Q: What does LAK on r2SCAN geometries give for an O atom (bonded to 3 In; 2.57 Å from the defect) at an O vacancy holding two H (charge +2; as one H on metal and a hydroxyl; the missing O was bonded to 2 In and 2 Ga; nearest metals Ga at 1.8 Å, In at 2.4 Å, Ga at 2.4 Å, In at 2.4 Å and Ga at 3.4 Å) in amorphous In-Ga oxide (In:Ga = 3:1) (remark: such values missed their lab check; a learned potential made the glass)?
A: The electric quadrupole coupling constant C_Q of the O-17 nucleus is 4.23 MHz.

Task: estimate the DFT-r2SCAN result for an O atom (neighbours Ga at 1.88 Å (which has 5 O), Ga at 1.92 Å (3 O), In at 2.08 Å (5 O); 3.23 Å from the defect) at an O vacancy with one H 3.2 Å away (charge -1; as H on metal; the missing O was bonded to 1 In and 2 Ga; the metals nearest to the vacant site are In at 1.7 Å, Ga at 1.7 Å, Ga at 2.2 Å, Ga at 2.6 Å and Ga at 3.5 Å) in amorphous In-Ga oxide (In:Ga = 1:1) (remark: such values missed their lab check; a learned potential made the glass; metals trap two of the electrons, and in HSE06 such forms are almost never as stable as charge +1; includes a lasting rearrangement of the glass).
Answer: electric quadrupole coupling constant C_Q of the O-17 nucleus 4.57 MHz and quadrupole asymmetry parameter η 0.43

Q: What does r2SCAN with semicore states give for an O atom (bonded to 2 Ga and 2 Zn at 1.88 to 2.24 Å) in non-crystalline Ga-Zn oxide of metal composition Ga:Zn = 2:1 (pristine structure from quench run 6) (remark: such values missed their lab check; a learned potential made the glass)?
A: The electric quadrupole coupling constant C_Q of the O-17 nucleus is -2.82 MHz.

Task: estimate the LAK on r2SCAN geometries result for an O atom (bonded to 2 In and 1 Ga; 3.15 Å from the defect) at an O vacancy (charge 0; the missing O was bonded to 2 In and 2 Ga; nearest metals Ga at 1.7 Å, In at 1.9 Å, Ga at 2.6 Å, In at 2.7 Å and Ga at 3.6 Å) in a-InGaZnO (In:Ga:Zn = 2:3:1) (remark: such values missed their lab check; a learned potential made the glass).
Answer: electric quadrupole coupling constant C_Q of the O-17 nucleus 4.48 MHz

Q: What does DFT-r2SCAN give for an O atom (bonded to 1 Ga and 2 Zn; 2.80 Å from the defect) at interstitial H (charge -1; as H on metal; nearest metals Zn at 1.6 Å, Zn at 2.0 Å, Zn at 2.7 Å, Zn at 2.9 Å and Zn at 3.0 Å) in non-crystalline Ga-Zn oxide of metal composition Ga:Zn = 1:2 (remark: such values missed their lab check; a learned potential made the glass; usually not the lowest form at this charge; includes a lasting rearrangement of the glass)?
A: The electric quadrupole coupling constant C_Q of the O-17 nucleus is 5.49 MHz and the quadrupole asymmetry parameter η is 0.16.

Task: estimate the HSE06 on r2SCAN geometries result for an O atom (bonded to 2 In and 1 Ga; 3.47 Å from the defect) at interstitial H (charge +1; as a hydroxyl; nearest metals Ga at 2.5 Å, Ga at 2.5 Å, Zn at 2.9 Å, In at 3.0 Å and In at 3.9 Å) in a-InGaZnO (In:Ga:Zn = 1:2:1) (remark: such values missed their lab check; a learned potential made the glass).
Answer: electric quadrupole coupling constant C_Q of the O-17 nucleus 5.97 MHz

Task: estimate the DFT-r2SCAN result for an O atom (bonded to 3 In and 1 Zn; 2.68 Å from the defect) at interstitial H (charge +1; as a hydroxyl; nearest metals Ga at 2.5 Å, In at 2.5 Å, Ga at 2.8 Å, Zn at 2.9 Å and In at 2.9 Å) in a-InGaZnO (In:Ga:Zn = 2:1:3) (remark: such values missed their lab check; a learned potential made the glass).
Answer: electric quadrupole coupling constant C_Q of the O-17 nucleus 2.21 MHz and quadrupole asymmetry parameter η 0.49

Q: What does LAK on r2SCAN geometries give for an O atom (bonded to 3 In at 2.11 to 2.19 Å) (the lower in coupling of 2 such) in In2O3 in the amorphous phase (pristine structure from quench run 7) (remark: such values missed their lab check; a learned potential made the glass; the sign means little, as η is near 1)?
A: The electric quadrupole coupling constant C_Q of the O-17 nucleus is 1.85 MHz.

Q: What does DFT-r2SCAN give for an O atom (bonded to 1 In and 3 Zn; 3.23 Å from the defect) at an O vacancy with one H 2.3 Å away (charge -1; as H on metal; the missing O was bonded to 1 In and 2 Ga; the metals nearest to the vacant site are Ga at 1.5 Å, Zn at 1.6 Å, Zn at 2.3 Å, Ga at 2.5 Å and Ga at 3.0 Å) in amorphous InGaZnO4 (remark: such values missed their lab check; a learned potential made the glass; metals trap two of the electrons, and in HSE06 such forms are almost never as stable as charge +1)?
A: The electric quadrupole coupling constant C_Q of the O-17 nucleus is -1.75 MHz and the quadrupole asymmetry parameter η is 0.65.

Task: estimate the LAK on r2SCAN geometries result for an O atom (bonded to 3 Ga at 1.86 to 1.99 Å) in non-crystalline In-Ga oxide of metal composition In:Ga = 1:5 (pristine structure from quench run 3) (remark: such values missed their lab check; a learned potential made the glass).
Answer: electric quadrupole coupling constant C_Q of the O-17 nucleus 5.08 MHz

Task: estimate the DFT-r2SCAN result for an O atom (bonded to 2 In and 2 Zn; 2.86 Å from the defect) at an O vacancy holding one H (charge +1; as H on metal; the missing O was bonded to 1 In and 3 Zn; nearest metals Zn at 1.9 Å, Zn at 1.9 Å, In at 2.4 Å, Zn at 2.8 Å and In at 3.0 Å) in amorphous In-Zn oxide (In:Zn = 1:2) (remark: such values missed their lab check; a learned potential made the glass; includes a lasting rearrangement of the glass).
Answer: electric quadrupole coupling constant C_Q of the O-17 nucleus -3.10 MHz and quadrupole asymmetry parameter η 0.78

Q: What does LAK on r2SCAN geometries give for an O atom (bonded to 1 In, 1 Ga and 1 Zn; 3.61 Å from the defect) at interstitial H (charge +1; as a hydroxyl; nearest metals In at 2.5 Å, In at 2.6 Å, Zn at 2.6 Å, In at 2.7 Å and Zn at 2.7 Å) in a-InGaZnO (In:Ga:Zn = 5:1:3) (remark: such values missed their lab check; a learned potential made the glass)?
A: The electric quadrupole coupling constant C_Q of the O-17 nucleus is 5.08 MHz.

Task: estimate the LAK on r2SCAN geometries result for an O atom (bonded to 3 In and 1 Zn; to 3 In without the defect; 2.37 Å from the defect) at an O vacancy holding one H (charge +1; as H on metal; the missing O was bonded to 2 In and 1 Zn; nearest metals Zn at 1.8 Å, In at 2.1 Å, In at 2.6 Å, In at 3.7 Å and Zn at 3.8 Å) in non-crystalline In-Zn oxide of metal composition In:Zn = 2:1 (remark: such values missed their lab check; a learned potential made the glass; includes a lasting rearrangement of the glass; the sign means little, as η is near 1).
Answer: electric quadrupole coupling constant C_Q of the O-17 nucleus -3.78 MHz

Q: What does DFT-r2SCAN give for an O atom (bonded to 2 In and 1 Ga; 3.77 Å from the defect) at an O vacancy with one H 2.6 Å away (charge -1; as H on metal; the missing O was bonded to 2 In and 2 Zn; the metals nearest to the vacant site are In at 1.6 Å, In at 1.9 Å, Zn at 2.6 Å, Zn at 2.7 Å and Zn at 2.9 Å) in a-InGaZnO (In:Ga:Zn = 5:1:6) (remark: such values missed their lab check; a learned potential made the glass; it may ionize in a larger cell; metals trap two of the electrons, and in HSE06 such forms are almost never as stable as charge +1)?
A: The electric quadrupole coupling constant C_Q of the O-17 nucleus is -5.53 MHz and the quadrupole asymmetry parameter η is 0.86.

Q: What does DFT-r2SCAN give for an O atom (bonded to 4 Zn; 3.86 Å from the defect) at an O vacancy (charge 0; the missing O was bonded to 1 Ga and 3 Zn; nearest metals Zn at 1.5 Å, Zn at 1.6 Å, Zn at 1.6 Å, Ga at 2.6 Å and Zn at 3.2 Å) in amorphous Ga-Zn oxide (Ga:Zn = 1:5) (remark: such values missed their lab check; a learned potential made the glass)?
A: The electric quadrupole coupling constant C_Q of the O-17 nucleus is 3.51 MHz and the quadrupole asymmetry parameter η is 0.22.

Q: What does DFT-r2SCAN give for an O atom (neighbours Ga at 1.82 Å (which has 4 O), In at 2.08 Å (4 O), In at 2.17 Å (5 O); 2.42 Å from the defect) at an O vacancy (charge +2; the missing O was bonded to 3 In and 1 Ga; nearest metals Ga at 2.2 Å, In at 2.3 Å, In at 2.8 Å and Ga at 3.9 Å) in amorphous In-Ga-Zn oxide (In:Ga:Zn = 10:1:1) (remark: such values missed their lab check; a learned potential made the glass; includes a lasting rearrangement of the glass)?
A: The electric quadrupole coupling constant C_Q of the O-17 nucleus is 6.21 MHz and the quadrupole asymmetry parameter η is 0.07.

Q: What does LAK on r2SCAN geometries give for an O atom (bonded to 3 Ga; 3.90 Å from the defect) at interstitial H (charge -1; as a hydroxyl; nearest metals Zn at 2.4 Å, Ga at 2.4 Å, Zn at 2.4 Å, Zn at 2.6 Å and Ga at 3.2 Å) in amorphous Ga-Zn oxide (Ga:Zn = 1:1) (remark: such values missed their lab check; a learned potential made the glass; metals trap two of the electrons; includes a lasting rearrangement of the glass)?
A: The electric quadrupole coupling constant C_Q of the O-17 nucleus is 4.86 MHz.

Task: estimate the LAK on r2SCAN geometries result for an O atom (bonded to 3 In and 1 Zn at 2.02 to 2.29 Å) in non-crystalline In-Zn oxide of metal composition In:Zn = 5:1 (pristine structure from quench run 6) (remark: such values missed their lab check; a learned potential made the glass).
Answer: electric quadrupole coupling constant C_Q of the O-17 nucleus 3.36 MHz

Task: estimate the DFT-r2SCAN result for an O atom (bonded to 2 In and 2 Zn; 3.50 Å from the defect) at interstitial H (charge -1; as a hydroxyl; nearest metals Zn at 2.5 Å, Zn at 2.7 Å, In at 2.8 Å, In at 2.8 Å and In at 3.0 Å) in amorphous In-Zn oxide (In:Zn = 1:1) (remark: such values missed their lab check; a learned potential made the glass; it may ionize in a larger cell; metals trap two of the electrons, and in HSE06 such forms are almost never as stable as charge +1).
Answer: electric quadrupole coupling constant C_Q of the O-17 nucleus 4.04 MHz and quadrupole asymmetry parameter η 0.15

Q: What does LAK on r2SCAN geometries give for an O atom (bonded to 4 In at 2.16 to 2.31 Å) in non-crystalline In-Ga oxide of metal composition In:Ga = 2:1 (pristine structure from quench run 3) (remark: such values missed their lab check; a learned potential made the glass)?
A: The electric quadrupole coupling constant C_Q of the O-17 nucleus is -2.42 MHz.

Q: What does LAK on r2SCAN geometries give for an O atom (bonded to 2 In, 1 Ga and 1 Zn at 1.88 to 2.62 Å) in a-InGaZnO (In:Ga:Zn = 3:2:1) (pristine structure from quench run 4) (remark: such values missed their lab check; a learned potential made the glass)?
A: The electric quadrupole coupling constant C_Q of the O-17 nucleus is 2.99 MHz.

Task: estimate the DFT-r2SCAN result for an O atom (neighbours Zn at 1.96 Å (which has 4 O), Zn at 1.99 Å (3 O), Zn at 2.05 Å (4 O), In at 2.08 Å (6 O); 2.52 Å from the defect) at an O vacancy with one H 2.1 Å away (charge -1; as H on metal; the missing O was bonded to 2 Ga and 1 Zn; the metals nearest to the vacant site are Ga at 1.4 Å, Ga at 1.4 Å, Zn at 2.1 Å, In at 3.1 Å and Zn at 3.1 Å) in a-InGaZnO (In:Ga:Zn = 1:1:2) (remark: such values missed their lab check; a learned potential made the glass; metals trap two of the electrons, and in HSE06 such forms are almost never as stable as charge +1).
Answer: electric quadrupole coupling constant C_Q of the O-17 nucleus -3.39 MHz and quadrupole asymmetry parameter η 0.21

Q: What does r2SCAN with semicore states give for an O atom (bonded to 3 Ga at 1.85 to 2.10 Å) in non-crystalline In-Ga oxide of metal composition In:Ga = 1:2 (pristine structure from quench run 7) (remark: such values missed their lab check; a learned potential made the glass)?
A: The electric quadrupole coupling constant C_Q of the O-17 nucleus is 4.77 MHz.

Q: What does LAK on r2SCAN geometries give for an O atom (bonded to 1 In and 3 Zn; 3.04 Å from the defect) at interstitial H (charge -1; as H on metal; nearest metals Zn at 1.6 Å, In at 1.9 Å, Zn at 2.4 Å, Zn at 3.1 Å and Zn at 3.4 Å) in non-crystalline In-Zn oxide of metal composition In:Zn = 1:3 (remark: such values missed their lab check; a learned potential made the glass; usually not the lowest form at this charge)?
A: The electric quadrupole coupling constant C_Q of the O-17 nucleus is -3.49 MHz.